According to HSE06, the (101) surface of Tl2SeBr6 (I4/m) (11.8 Å film) has a valence band maximum below the vacuum level of 7.18 eV.